DFT results

According to DFT (PBEsol), La₂Pd₂Ag [Cmmm] ((001) in-plane biaxial strain of -3%, no out-of-plane cell relaxation) has a density of states N(E) averaged over approximately EF ± 0.2 eV of 0.676 states/eV per atom, a strain energy Es of 25.07 meV per atom and a mean biaxial stress (tension positive) of -6.056 GPa.

According to DFT (PBEsol), FeCo2Ni [I-4m2] (-1.6% biaxial strain in the (001) plane) has a density of states N(E) averaged over approximately EF ± 0.2 eV of 0.877 states/eV per atom, a Fermi-surface average of vF of 3.124 10⁵ m/s, a spin polarization near the Fermi level of -52.98 %, a maximum local spin moment of 2.526 μ_B, a MAE per atom (> 0 for easy axis) of 0.051 meV per atom and a magnetocrystalline anisotropy constant K (K > 0 for an easy axis) of 0.788 MJ/m³.